DFT results

crystal  symmetry  functional  remark  hole mass (harmonic mean over directions) [m_e]
Na2NiCrF7  Imma  GGA-PBEsol  doubtful  5.957